First-principles data

| Formula | Case | Theory | Remark | Result |
|---|---|---|---|---|
| amorphous Al2O3 with 7.2 OH per nm² | reaction MoCl5 → MoCl4* + Cl* at a full inhibitor layer of pyrrole (bound by pyrrole + OH* → C4H4N* + H2O; 2.7 per nm²), 1.11 nm² cell | r2SCAN+rVV10 | one patch of a glass that a learned potential made; the slab has a lower form | qB(reacting Al, TS) from Bader charge analysis 2.55 e; qB(reacting O, TS) from Bader charge analysis -1.36 e; qB(reacting Mo, TS) from Bader charge analysis 2.08 e; qB(reacting Cl, TS) from Bader charge analysis -0.73 e |
| isolated neutral Xe–Re diatomic system | lowest-energy spin-unrestricted solution found | scalar-relativistic r2SCAN | - | Nα − Nβ at R = 0.9 Å 1; Nα − Nβ at R = 1 Å 1; Nα − Nβ at R = 1.1 Å 1; Nα − Nβ at R = 1.2 Å 3; Nα − Nβ at R = 1.3 Å 3; Nα − Nβ at R = 1.4 Å 3 |